Computed values

With WC, we obtain for LiAgNi2O4 [P2/m, #10] a DOS near E_F (about ±0.2 eV) of 0.382 states/eV per atom, an electron spin polarization in an energy window around E_F of 27.28 % and a maximum atom-resolved spin moment of 1.225 μB.

Calculations on Nb2TaRe [P2/m, #10] (lattice parameters set to Nb2VRe values) with GGA-PBEsol yield a DOS near E_F (about ±0.2 eV) of 0.590 states/eV per atom and an average v_F of 6.485 10⁵ m/s.